Calculated properties

According to r2SCAN on HSE06 geometries, W on In's site in InGaZnO4 (P2/m) (Ga and Zn ordered in rows, charge +2, spin 1/2, on the In site with 6 O at a mean 2.19 Å, about Ci symmetry, nucleus: O with 1 W at 2.01 Å, 1 Zn at 2.06 Å and 2 In at 2.22 to 2.24 Å, 2.01 Å from the atom with the most spin, mean of 2 alike) (remark: sensitive to the k-mesh; in a test radical the isotropic part was over 25% off the all-electron value) has an isotropic hyperfine interaction with the oxygen-17 nucleus of -10.1 MHz and an anisotropic ¹⁷O hyperfine coupling constant b (A∥ = a + 2b) of -4.46 MHz.
At the r2SCAN level, Mo₅Si₃ (I4/mcm) (W5Si3-type structure, in tension along [110], other stresses relaxed) shows an ε_trans along [001] at ε_axial = +1% of -0.3 %, an ε_trans along [001] at ε_axial = +2.5% of -0.6 %, an ε_trans along [001] at ε_axial = +5% of -1.2 %, an ε_trans along [001] at ε_axial = +7.5% of -1.8 % and an ε_trans along [001] at ε_axial = +10% of -2.3 %.
According to r2SCAN+rVV10, a freestanding (110)-oriented rutile TiO₂ (P42/mnm) film 6 cation layers thick (2×1 cell, bare, doped with 1 Y for Ti and 1 interstitial H per 38 Å² cell, dopants in the second cation layer) (remark: not checked against measurements; the k-mesh can miss a band edge) has an IP (surface near the dopants) of 7.77 eV, an ionization energy at the surface far from the dopants of 7.58 eV, a dopant-side electron affinity of 5.43 eV, a far-side electron affinity of 5.24 eV and a theoretical bandgap (counting any surface states) of 2.34 eV.
At the r2SCAN level, an In atom (bonded to 5 O; 3.42 Å from the defect) at interstitial H (charge -1; as H on metal; nearest metals In at 1.9 Å, In at 1.9 Å, In at 2.5 Å, In at 3.1 Å and In at 3.4 Å) in amorphous In-Zn-O with In:Zn = 2:1 (remark: such values missed their lab check, which had only other elements; a learned potential made the glass; the structure isn't a minimum in HSE06; usually not the lowest form at this charge; includes a lasting rearrangement of the glass) shows an indium-115 quadrupolar coupling C_Q of -130 MHz and a η (EFG) of 0.61.
At the r2SCAN+rVV10 level, a 3-atom Mg cluster on TiN(111) capped by 1 ML O occupying the N sites of the following layer (lowest flat-lying form) (remark: an idealized termination) shows a minimum intra-cluster Mg-Mg bond length of 2.98 angstrom, a shortest interatomic distance to O in the surface of 2.01 angstrom, a ms of the cluster (Hirshfeld, net) of 0.0 μ_B and a cluster–substrate binding energy excluding the relaxation of the detached cluster (positive = bound) of 7.08 eV.
According to HSE06 on r2SCAN geometries, a Ga atom (bonded to 4 O; 3.21 Å from the defect) at interstitial H (charge -1; as H on metal; nearest metals In at 1.8 Å, In at 3.0 Å, Ga at 3.1 Å, Ga at 3.2 Å and Ga at 3.2 Å) in a-InGaZnO (In:Ga:Zn = 1:4:1) (remark: such values missed their lab check; a learned potential made the glass; usually not the lowest form at this charge; includes a lasting rearrangement of the glass) has a ⁷¹Ga quadrupole coupling C_Q (eQV_zz/h) of 28.5 MHz.
According to LAK on r2SCAN geometries, a Zn atom (neighbours O at 1.83 and 1.87 Å; nearest metal Ga at 2.62 Å; 2.04 Å from the defect) at an O vacancy holding one H (charge 0; as H on metal; the missing O was bonded to 2 Ga and 2 Zn; nearest metals Zn at 2.0 Å, Zn at 2.1 Å, Ga at 2.1 Å, Ga at 2.3 Å and Zn at 3.1 Å) in a-InGaZnO (In:Ga:Zn = 1:3:6) (remark: a learned potential made the glass; this form is never the stable one in HSE06) has a s-orbital spin population in the atom's PAW sphere of 0.039 electrons, an on-site p spin magnetisation within the PAW radius of 0.063 electrons and an atomic d spin population ρd within the PAW radius of 0.024 electrons.
At the r2SCAN level, N segregated to the coincidence interface between Cu(001) and TiN(001) (one solute atom per 0.83 nm², matched at 13:9 surface cells, rotated by 33.7°, TiN strained by 1.5% and 1.5%) (remark: not checked against measurements; an idealized interface, with no sites tried inside the TiN) shows an E_seg^FS, interstitial solute from bulk Cu to the Cu fracture surface (negative = bound) of -2.36 eV.
At the HISS + one-dimensional multiphonon theory with HSE06 coupling level, Zr_Si–V_Si in quartz (SiO₂) (P3₂21) (net spin 0 μB at charge 0 and 1 μB at charge -1) (remark: a lower electronic state was found; the carrier changes its orbital on the way; one vibration describes it poorly; near or past the s-wave limit, so it only shows fast capture; such values missed their lab check badly, and real capture can be far faster) shows a direct nonradiative multiphonon hole capture cross section at T = 300 K, initial charge state -1 of 7e-12 cm².
At the r2SCAN level, SiGe (F-43m) with Be on 3.12% of the Ge sites (7.3×10²⁰ cm⁻³) (ordered alloy, periodic array of neutral dopants, at the undoped r2SCAN lattice, no spin-orbit coupling) (remark: not checked against measurements) shows an E_VBM − EF of the pure host at equal hole concentration with a homogeneous compensating background charge of 0.447 eV.
According to r2SCAN on HSE06 geometries, Ge_La–Y_La in hexagonal La₂O₃ (P3̄m1) (charge 0, spin 1/2, about Cs symmetry, nucleus: La with 7 O at 2.38 to 2.78 Å, 3.93 Å from the atom with the most spin, mean of 2 alike) (remark: this charge is never the stable one) has a net spin within the atom's Voronoi cell of 0.005 electrons.
At the HSE06 on r2SCAN geometries level, a Ga atom (bonded to 4 O; 3.56 Å from the defect) at an O vacancy with one H 2.2 Å away (charge -1; as H on metal; the missing O was bonded to 2 Ga and 1 Zn; the metals nearest to the vacant site are Ga at 1.6 Å, Ga at 1.7 Å, Zn at 2.4 Å, Ga at 3.0 Å and Ga at 3.1 Å) in amorphous Ga-Zn-O with Ga:Zn = 5:1 (remark: such values missed their lab check; a learned potential made the glass; metals trap two of the electrons) shows a ⁷¹Ga quadrupole coupling C_Q (eQV_zz/h) of -12.7 MHz.
According to HSE06, interstitial C near the interface of SiO2 on the polar faces of 4H-SiC (model 3) (3.6 Å into the 4H-SiC from interface 2, the C face, (000-1), of 4H-SiC against SiO2, bonded to 1 C + 3 Si at charge +2, bonded to 1 C + 3 Si at charge -2) (remark: one site in one model; this method missed its lab check) has a defect level (+1/0) above EV of a-SiO₂ of 4.20 eV and a trap level (+1/0) below EC of a-SiO₂ of 3.28 eV.
According to RPBE//rev-vdW-DF2, CH₃ on Ru(101̄5) + 2.4 Me-amd/nm² precoverage (1.69 nm² cell, Me-amd: N,N'-dimethylacetamidinate) (remark: the same calculation in rev-vdW-DF2 missed its lab check on clean surfaces; the clean surface's cell may differ in width) has a coverage-induced change in adsorption energy from the clean surface (positive if weaker) of 0.68 eV.
According to r2SCAN, an additional F atom in a-Ta₂N (in one cell, at the most stable site, with nearby atoms Ta 2.07, Ta 2.09, Ta 2.51 Å away) (remark: a most stable site has a host atom moved to another place, and a lower one may have been missed; a learned potential made the glass) has a F Bader charge of -0.79 e, an approximate partial atomic volume of fluorine of 10.4 Å³ and a largest shift in a host atom's position (one tantalum atom) of 3.06 angstrom.
According to HSE06 ΔSCF on r2SCAN+rVV10 geometries, a C atom (bonded to 3 H and C; one of 2 alike) of intact adsorbed SiH3(NEt2) on hydroxylated monoclinic HfO2(-111), with 2.3 terminal OH and 2.3 bridging OH per nm² (coverage 0.76 per nm²) (remark: its lab check passed, but had no case like this) has a C 1s BE (vs. E_vac of the adsorbate-free surface, one-point calibration to experiment) of 289.55 eV.
At the HSE06 ΔSCF on r2SCAN geometries level, the metal atom (of those within 4 Å) whose 1s level changes most at interstitial H (charge +1) in a-InGaZnO (In:Ga:Zn = 4:2:3) (remark: not checked against measurements; a learned potential made the glass; without the cell's charged background, about 0.2 eV higher per unit of positive charge; some sites aren't minima in HSE06; some sites include a lasting rearrangement of the glass) shows an In 3d binding energy minus its mean value in the defect-free film (averaged over 10 In sites) of 0.17 eV, an In 3d binding energy minus its mean value in the defect-free film (minimum over 10 In sites) of -0.43 eV, an In 3d BE shift vs. the defect-free film's In mean (highest of 10 sites occupied by In) of 0.42 eV and a mean In 3d core-level binding-energy shift over the 6 sites bonded to 5 O (relative to the In mean in the defect-free film) of 0.19 eV.
At the RPBE//rev-vdW-DF2 level, the reaction H2O* → OH* + H* on Mo(321) precovered with 2.4 (Cp) per nm² (1.67 nm² cell) (remark: the layer has a lower arrangement that the search missed; any barrier to entering the layer is left out) shows a transition-state energy relative to the gas-phase reactant of 0.40 eV.
At the r2SCAN+rVV10 on rev-vdW-DF2 geometries level, an ordered monolayer of the thiol C6HF5S (R-SH → RS* + H*, R = pentafluorophenyl, H* on a surface anion) on clean TiO₂ anatase (101) (3.45 molecules per nm², 2 per cell) (remark: not checked against measurements) shows a grafting energy per molecule from the vapour onto the ungrafted surface (favourable when negative) of -1.20 eV.
At the LAK ΔSCF on r2SCAN geometries level, a Pt atom (bonded to 1 O at 2.00 Å and 9 Pt at 2.70 to 2.96 Å; bonded to the added O; in the electrode's outer plane) at interstitial O (1.9 Å into the monoclinic HfO2(010) from the electrode's outer plane) in a stack of monoclinic HfO₂(010) film contacted on both sides by Pt(111) (remark: atoms' shifts narrowly missed their lab check; one small model of the interface) shows a Pt 4f core-level shift relative to the same atom in the defect-free structure of 0.63 eV.
At the r2SCAN level, Cr diffusion via vacancies in W₂C (P3̄1m) (on W's site, paired with a vacancy of W) (remark: not checked against measurements; activation energies built on it missed their lab check) shows an energy barrier for migration parallel to [001] of 2.69 eV, an upper limit on the migration energy for diffusion in all three dimensions of 2.76 eV and a highest saddle-point energy for solute jumps, relative to the most stable solute–vacancy pair of 1.75 eV.
At the PBEsol on HSE06 geometries level, S_Si in c-Si (charge +1, spin 1/2, about Td symmetry, nucleus: Si with 4 Si at 2.35 to 2.36 Å, 4.5 Å from the atom with the most spin, mean of 6 alike) (remark: the isotropic part lacks core polarization) shows a Fermi-contact hyperfine coupling a for silicon-29 of -5.37 MHz and an anisotropic ²⁹Si hyperfine constant b (A∥ = a + 2b) of 0.06 MHz.
At the TASK level, interstitial O near the SiO₂/Si₀.₇₅Ge₀.₂₅(110) interface, with the Si₀.₇₅Ge₀.₂₅ strained to Si (0.3 Å into the Si0.75Ge0.25 from interface 1, bonded to 2 Si at charge 0, bonded to 2 Si at charge -2) (remark: one site in one model; one charge is only metastable; the same calculation in HSE06 missed its lab check) shows a defect transition level (0/-2) above EV of Si₀.₇₅Ge₀.₂₅ of 2.48 eV.
At the binary-encounter-Bethe (BEB) theory on G0W0 levels//ωB97X-D3(BJ) level, gaseous MeNH2 (name: methylamine) (remark: not checked against measurements) shows an electron kinetic energy at the ionisation cross-section peak (E_peak) of 76 eV.